## HfO2 (P42/nmc), Sn on Hf's site
DD-RSH-CAM results
remark: this charge state isn't settled
r_min(Sn–O), charge state q = +2: 1.99 angstrom
displacement of Sn from the lattice site in charge state +2: 0.05 angstrom
r_min(Sn–O), charge state q = 0: 1.99 angstrom
displacement of Sn from the lattice site in charge state 0: 0.03 angstrom
r_min(Sn–O), charge state q = -2: 2.36 angstrom
displacement of Sn from the lattice site in charge state -2: 0.00 angstrom

## ferroelectric LiNbO3, tin incorporated on the niobium sublattice (SnNb)
DD-RSH-CAM results
r_min(Sn–O), charge state q = -2: 1.99 angstrom
displacement of Sn from the lattice site in charge state -2: 0.09 angstrom

## ZnInGaO4 (R3m), Sn on Zn's site
r²SCAN results
r_min(Sn–O), charge state q = +2: 1.98 angstrom
displacement of Sn from the lattice site in charge state +2: 0.08 angstrom

## α-quartz O2Si (P3221), tin incorporated on the silicon sublattice (SnSi)
HSE results
remark: this charge state isn't settled
r_min(Sn–O), charge state q = 0: 1.89 angstrom
displacement of Sn from the lattice site in charge state 0: 0.11 angstrom
r_min(Sn–O), charge state q = -2: 2.05 angstrom
displacement of Sn from the lattice site in charge state -2: 0.58 angstrom

## tetragonal HfO4Si (I41/amd), tin incorporated on the hafnium sublattice (SnHf)
HSE results
remark: this charge state isn't settled
r_min(Sn–O), charge state q = +2: 2.01 angstrom
displacement of Sn from the lattice site in charge state +2: 0.28 angstrom
r_min(Sn–O), charge state q = 0: 2.09 angstrom
displacement of Sn from the lattice site in charge state 0: 0.00 angstrom
r_min(Sn–O), charge state q = -2: 2.29 angstrom
displacement of Sn from the lattice site in charge state -2: 0.00 angstrom